DFT results

Within transition-state theory on ωB97M-V//r2SCAN+rVV10, the reaction O-H* + Mo(C6H6)2 → O-Mo(C6H6)(C6H6·H)* at a full inhibitor layer of (dimethylamino)trimethylsilane (bound by SiMe3(NMe2) + H* → SiC3H9* + C2H7N; 2.8 per nm²), less one molecule per cell, on amorphous SiO2 with 4.1 OH per nm² (1.45 nm² cell, gas at 10 Pa) (remark: not checked against measurements; one patch of a glass that a learned potential made; the slab has a lower form; with estimated vibrations) is found to have an Arrhenius E_a of the reaction from the adsorbed state at 250 °C of 2.48 eV, a log10 of the first-order rate constant for reaction of the adsorbed species, in s⁻¹, at 250 °C of -11.9 and a lg(k_rev/s⁻¹), T = 250 °C of -2.9.